DFT-r2SCAN gives La₂Ni₄GeSb₃ (P4̄m2) a volume of 19 Å³ per atom.